Relaxed structures from a DFT study of Si on Se's site in free-standing monolayer PdSe2 (pentagonal)

They can include metastable forms and reference structures, such as a clean host or a free molecule. Learned potentials proposed many of the starting structures, and made any amorphous part.

A slab (Pd24Se47Si), relaxed in rev-vdW-DF2:
72
Lattice="17.0348 11.7633 0 -17.0348 11.7633 0 0 0 18" pbc="T T F"
Se -1.349 1.493 7.974
Se -14.145 10.214 8.085
Se 14.131 10.227 8.13
Se -2.902 4.417 8.235
Se -12.443 13.213 8.165
Se -1.281 18.947 8.242
Se 2.878 4.367 8.254
Se 10.091 13.179 8.331
Se 4.454 19.032 8.288
Se -6.917 7.302 8.405
Se -1.262 7.329 8.354
Se 4.455 7.299 8.399
Se 10.109 7.279 8.389
Se -8.504 10.238 8.39
Se 2.827 10.229 8.431
Se 8.488 10.23 8.389
Se -6.885 13.175 8.446
Se 4.435 13.162 8.418
Se -8.509 16.113 8.409
Se -2.863 16.061 8.436
Se 2.824 16.093 8.378
Se 8.495 16.121 8.386
Se -2.86 10.241 8.469
Se -1.243 13.151 8.479
Si -16.927 11.697 8.807
Pd -14.784 12.474 8.779
Pd -0.654 21.311 8.822
Pd -0.642 3.671 8.857
Pd 13.56 12.464 8.934
Pd -11.971 9.53 9.012
Pd 2.208 18.366 9.041
Pd 5.083 3.66 9.085
Pd -3.479 6.605 9.14
Pd 2.213 6.569 9.093
Pd 10.736 9.533 9.094
Pd 10.732 15.412 9.107
Pd -3.481 18.326 9.103
Pd -9.15 6.598 9.151
Pd 7.89 6.587 9.175
Pd -6.301 9.529 9.21
Pd -0.625 9.527 9.203
Pd 5.055 9.531 9.194
Pd -9.125 12.472 9.156
Pd 2.215 12.465 9.211
Pd 7.889 12.474 9.161
Pd -6.297 15.417 9.22
Pd -0.618 15.398 9.198
Pd 5.052 15.411 9.158
Pd -3.469 12.466 9.264
Se 1.547 2.876 9.634
Se 1.572 20.659 9.638
Se -4.046 2.937 9.775
Se -0.022 5.833 9.793
Se -11.393 11.779 9.792
Se 11.383 11.776 9.821
Se -4.04 20.608 9.769
Se -5.691 5.872 9.919
Se 5.661 5.879 9.939
Se -9.785 8.841 9.892
Se 1.599 8.787 9.937
Se 7.285 8.827 9.949
Se -9.755 14.71 9.928
Se 7.279 14.716 9.934
Se -0.01 17.676 9.851
Se 5.646 17.667 9.892
Se -4.081 8.817 9.993
Se -5.7 11.763 10.012
Se 0.002 11.753 10.008
Se 5.672 11.772 9.962
Se -4.081 14.711 10.026
Se 1.612 14.719 9.96
Se -5.691 17.673 9.956

A slab (Pd24Se47Si, charge -1, net moment 1 μB), relaxed in rev-vdW-DF2:
72
Lattice="17.0348 11.7633 0 -17.0348 11.7633 0 0 0 18" pbc="T T F"
Se -1.317 1.457 7.976
Se -14.177 10.2 8.098
Se 14.19 10.252 8.146
Se -12.464 13.225 8.15
Se -2.902 4.413 8.185
Se 2.871 4.373 8.236
Se -1.247 7.322 8.342
Se 10.092 13.169 8.315
Se 8.488 16.122 8.348
Se -1.276 18.959 8.269
Se 4.43 19.041 8.283
Se -6.922 7.31 8.378
Se 4.46 7.299 8.395
Se 10.114 7.275 8.39
Se -8.506 10.24 8.381
Se 2.825 10.23 8.429
Se 8.489 10.231 8.379
Se -6.882 13.182 8.438
Se 4.43 13.162 8.414
Se -8.507 16.114 8.419
Se -2.852 16.071 8.446
Se 2.818 16.091 8.38
Se -2.857 10.241 8.454
Se -1.242 13.152 8.476
Pd -14.791 12.455 8.792
Pd -0.655 3.659 8.855
Pd 13.563 12.475 8.932
Pd -0.646 21.303 8.925
Pd -11.976 9.537 9
Pd 5.078 3.662 9.072
Pd -9.153 6.599 9.12
Pd -3.473 6.602 9.099
Pd 2.22 6.574 9.088
Pd 10.735 9.534 9.086
Si -16.962 11.729 9.116
Pd -9.124 12.474 9.143
Pd 7.886 12.475 9.146
Pd 5.05 15.409 9.143
Pd 10.727 15.409 9.066
Pd -3.479 18.329 9.117
Pd 2.201 18.36 9.061
Pd 7.891 6.589 9.178
Pd -6.3 9.532 9.192
Pd -0.625 9.525 9.192
Pd 5.053 9.532 9.187
Pd 2.214 12.464 9.211
Pd -6.291 15.42 9.224
Pd -0.615 15.394 9.21
Pd -3.467 12.464 9.254
Se 1.53 2.856 9.607
Se -4.046 2.952 9.738
Se 1.589 20.649 9.691
Se -0.014 5.826 9.788
Se -11.396 11.787 9.761
Se 11.384 11.774 9.812
Se -4.036 20.621 9.757
Se -5.684 5.866 9.87
Se 5.66 5.883 9.943
Se -9.784 8.839 9.88
Se 1.594 8.784 9.932
Se 7.282 8.828 9.94
Se -9.767 14.706 9.925
Se 7.282 14.721 9.906
Se -0.016 17.67 9.872
Se 5.645 17.668 9.864
Se -4.08 8.809 9.968
Se 0 11.748 10.003
Se -5.699 11.762 9.997
Se 5.673 11.773 9.955
Se -4.077 14.708 10.024
Se 1.615 14.715 9.967
Se -5.693 17.676 9.968

A slab (Pd24Se47Si, charge -2), relaxed in rev-vdW-DF2:
72
Lattice="17.0348 11.7633 0 -17.0348 11.7633 0 0 0 18" pbc="T T F"
Se -1.453 1.424 7.716
Se -14.198 10.207 7.936
Se -2.847 4.453 8.031
Se -6.94 7.331 8.212
Se -12.505 13.402 8.203
Se 8.448 16.108 8.242
Se 4.372 19.04 8.205
Se -8.495 10.281 8.253
Se 10.067 13.118 8.322
Se 14.162 10.199 8.358
Se -1.168 7.261 8.513
Se -2.807 10.241 8.53
Se 4.409 13.138 8.544
Se -6.868 13.23 8.519
Se 2.775 16.096 8.489
Se 8.47 10.189 8.602
Pd -14.818 12.432 8.642
Se -1.268 19.017 8.562
Se 4.458 7.242 8.706
Se 10.112 7.279 8.662
Se 2.805 10.185 8.665
Se -1.207 13.175 8.691
Se -8.499 16.127 8.666
Se -2.828 16.103 8.702
Se 2.829 4.238 8.777
Pd -11.993 9.548 8.838
Pd -0.76 3.487 8.901
Pd 13.525 12.477 8.899
Pd 10.701 15.407 8.922
Si 0.009 0.11 9.043
Pd -9.166 6.613 8.969
Pd -3.461 6.59 9.039
Pd -6.308 9.527 9.094
Pd -9.12 12.476 9.135
Pd 2.196 18.396 9.141
Pd -0.629 21.393 9.114
Pd 7.877 12.475 9.235
Pd 5.033 15.42 9.169
Pd 2.228 6.523 9.331
Pd 10.73 9.548 9.317
Pd 5.115 3.678 9.395
Pd -0.62 9.49 9.376
Pd 5.036 9.514 9.43
Pd -3.45 12.449 9.37
Pd 2.215 12.449 9.397
Pd -6.271 15.425 9.416
Pd -0.592 15.422 9.446
Pd -3.469 18.352 9.396
Pd 7.898 6.583 9.471
Se -4.055 2.999 9.563
Se -11.426 11.788 9.649
Se -5.714 5.864 9.69
Se -9.8 8.86 9.704
Se 1.667 20.744 9.696
Se 5.651 17.707 9.779
Se 0.004 5.627 9.913
Se -4.116 8.774 9.931
Se 11.379 11.838 9.908
Se 7.284 14.757 9.881
Se -5.705 11.718 10.005
Se -4.052 20.645 10.024
Se 5.68 11.799 10.107
Se -9.723 14.631 10.123
Se 1.649 14.721 10.138
Se 0.042 17.704 10.101
Se 0.732 1.98 10.237
Se 1.567 8.739 10.172
Se 7.261 8.824 10.203
Se 0.012 11.717 10.194
Se -4.07 14.669 10.207
Se -5.682 17.665 10.217
Se 5.678 5.869 10.284
